First-principles data

formula; space group; functional; result
Sc2RuAg3; P4/mmm; r2SCAN; ρλ figure of merit along the worst transport axis 21.0 ×10⁻¹⁶ Ω m²
MoP2; C2/m; r2SCAN; ρλ figure of merit along the worst transport axis 55.6 ×10⁻¹⁶ Ω m²
Ba6SbI5; C2/m; r²SCAN+rVV10; ρλ figure of merit along the worst transport axis 26.0 ×10⁻¹⁶ Ω m²
tetragonal Mg4Hf; I4/mmm, #139; r2SCAN; ρλ figure of merit along the worst transport axis 28.2 ×10⁻¹⁶ Ω m²
orthorhombic BaNiZn3; Cmcm, #63; r2SCAN; ρλ figure of merit along the worst transport axis 29.3 ×10⁻¹⁶ Ω m²
orthorhombic MgCu6Ga6; Immm, #71; r2SCAN; ρλ figure of merit along the worst transport axis 13.3 ×10⁻¹⁶ Ω m²
tetragonal NbPt5Cu; P4/mmm, #123; r2SCAN; ρλ figure of merit along the worst transport axis 14.3 ×10⁻¹⁶ Ω m²
LaNiPtZn; R3m; r2SCAN; ρλ figure of merit along the worst transport axis 25.7 ×10⁻¹⁶ Ω m²
Ba8Au3Zn; R-3m; r²SCAN+rVV10; "ρλ figure of merit along the worst transport axis 34.6 ×10⁻¹⁶ Ω m²; transport spin polarisation 4 %"
tetragonal MgZr2Ag; P4mm, #99; r2SCAN; ρλ figure of merit along the worst transport axis 17.8 ×10⁻¹⁶ Ω m²
orthorhombic La2ZnP; Cmcm, #63; r²SCAN+rVV10; "ρλ figure of merit along the worst transport axis 120 ×10⁻¹⁶ Ω m²; transport spin polarisation -5 %"
rhombohedral NaVSe2; R-3m, #166; r2SCAN; "ρλ figure of merit along the worst transport axis 459 ×10⁻¹⁶ Ω m²; transport spin polarisation 100 %"
trigonal Sr2Mg12Ga7; P-3, #147; r2SCAN; ρλ figure of merit along the worst transport axis 29.1 ×10⁻¹⁶ Ω m²
Nb6Mo5Ge; Immm; r2SCAN; ρλ figure of merit along the worst transport axis 16.4 ×10⁻¹⁶ Ω m²
rhombohedral Ba2RhCu2; R-3m, #166; r²SCAN+rVV10; ρλ figure of merit along the worst transport axis 23.6 ×10⁻¹⁶ Ω m²
trigonal NiAuIn2; P-3m1, #164; r2SCAN; ρλ figure of merit along the worst transport axis 15.5 ×10⁻¹⁶ Ω m²
tetragonal Au5Al3; P4/mmm, #123; r2SCAN; ρλ figure of merit along the worst transport axis 30.0 ×10⁻¹⁶ Ω m²
orthorhombic Hf2TiC3; Pnma, #62; r2SCAN; ρλ figure of merit along the worst transport axis 32.7 ×10⁻¹⁶ Ω m²
orthorhombic NaTa3N5; Cmcm, #63; r2SCAN; ρλ figure of merit along the worst transport axis 30.1 ×10⁻¹⁶ Ω m²
monoclinic La2Ag3Al; Cm, #8; r2SCAN; ρλ figure of merit along the worst transport axis 29.8 ×10⁻¹⁶ Ω m²
orthorhombic CuAuSi; Fmmm, #69; r2SCAN; ρλ figure of merit along the worst transport axis 32.7 ×10⁻¹⁶ Ω m²
orthorhombic Ca3Zn9Ge2; Immm, #71; r2SCAN; ρλ figure of merit along the worst transport axis 21.4 ×10⁻¹⁶ Ω m²
tetragonal LaCu8Al4; I4/mmm, #139; r2SCAN; ρλ figure of merit along the worst transport axis 15.0 ×10⁻¹⁶ Ω m²
CaCo2B2N; I4/mmm; r2SCAN; ρλ figure of merit along the worst transport axis 47.0 ×10⁻¹⁶ Ω m²
tetragonal Ti4MnRh5; P4/mmm, #123; r2SCAN; "ρλ figure of merit along the worst transport axis 36.9 ×10⁻¹⁶ Ω m²; transport spin polarisation -8 %"
tetragonal Hf3VIr12; P4/mmm, #123; r2SCAN; ρλ figure of merit along the worst transport axis 13.4 ×10⁻¹⁶ Ω m²
rhombohedral Ag6ReBr12; R-3, #148; r²SCAN+rVV10; "ρλ figure of merit along the worst transport axis 231 ×10⁻¹⁶ Ω m²; transport spin polarisation 81 %"
Zr2PdZn; I4/mmm; r2SCAN; ρλ figure of merit along the worst transport axis 9.34 ×10⁻¹⁶ Ω m²
V4Pt2CN; P-3m1; r2SCAN; ρλ figure of merit along the worst transport axis 24.5 ×10⁻¹⁶ Ω m²
rhombohedral Ta2AuC; R-3m, #166; r2SCAN; ρλ figure of merit along the worst transport axis 17.6 ×10⁻¹⁶ Ω m²
tetragonal Sc5Mg2Hf; I4/mmm, #139; r2SCAN; ρλ figure of merit along the worst transport axis 43.7 ×10⁻¹⁶ Ω m²
trigonal TiV3Al2C2; P3m1, #156; r2SCAN; ρλ figure of merit along the worst transport axis 41.6 ×10⁻¹⁶ Ω m²